formula; symmetry; case; functional; remark; average distance between the defect N atom and 2 neighboring O atoms [Å]
monoclinic HfO₂; -; titanium–nitrogen complex (Ti_Hf–Nᵢ), charge +2, C1 symmetry; HSE06 at r²SCAN's lattice; -; 1.346
monoclinic ZnGaInO₄; P2/m, monoclinic; nitrogen–vacancy complex (NO–VIn), Ga and Zn ordered in rows, charge +1, C1 symmetry; PBEsol at r²SCAN's lattice; the defect has a further local mode, which wasn't calculated; 1.375